Formula; Symmetry; System; Method; Remark; Result
cubic sodium chloride; Fm3̄m, No. 225; in tension along [111], other stresses relaxed; r2SCAN meta-GGA; -; frequency of the softest non-translational phonon mode in a small supercell under 17.5% tensile strain (negative values denote imaginary modes) 2.08 THz
cubic nickel monoaluminide; Pm3̄m, No. 221; in uniaxial strain normal to (110), lateral lattice held; r2SCAN meta-GGA; -; "frequency of the softest non-translational phonon mode in a small supercell under 6% tensile strain (negative values denote imaginary modes) 2.36 THz; frequency of the softest non-translational phonon mode in a small supercell under 9% tensile strain (negative values denote imaginary modes) 1.59 THz"
TaSi2; P6222; C40 structure, in tension along [0001], other stresses relaxed; r2SCAN meta-GGA; past the first instability in r2SCAN; frequency of the softest non-translational phonon mode in a small supercell under 17.5% tensile strain (negative values denote imaginary modes) -2.39 THz
NbAl3; I4/mmm; D022 structure, in shear on (001) along [110], other stresses relaxed; r2SCAN meta-GGA; past the first instability in r2SCAN; lowest phonon frequency on a small supercell's q-grid at shear strain γ = 21% (zone-center acoustic modes omitted, negative for an unstable mode) -0.91 THz